{"compound": "Sc6GeC2S3", "space_group": "C2/m, monoclinic", "method": "r2SCAN meta-GGA", "volume-normalised absorption cross-section of a small spherical particle in water over 400–700 nm [μm²/μm³]": 13, "volume-normalised absorption cross-section of a small spherical particle in water over 700–1350 nm [μm²/μm³]": 4.9}
{"compound": "TaCoB3", "space_group": "Cmcm, orthorhombic", "method": "r2SCAN meta-GGA", "distance between nearest boron atoms [Å]": 1.78, "nearest-neighbour Co–B distance [Å]": 1.99, "nearest-neighbour Ta–B distance [Å]": 2.38}
{"compound": "LiPbScO4", "space_group": "Imma, orthorhombic", "method": "r2SCAN meta-GGA", "volume [Å^3/atom]": 13}
{"compound": "Y2CrZnAs2O2", "space_group": "P-4m2, tetragonal", "method": "r2SCAN meta-GGA", "CIELAB lightness L*": 60, "a* (CIELAB colour)": -2, "yellowness (b*)": -7, "C* value in CIELAB color space": 7}